Computed values

Formula  Case  Method  Remark  Lowest segregation energy E_seg,min with respect to the most stable solute site in bulk W (negative if bound) [eV]
bcc-W Σ19 (116)[1-10] symmetric tilt grain boundary containing B  number of solute atoms per unit GB area = 1.62 nm⁻²  r2SCAN  this method missed its lab check  -4.09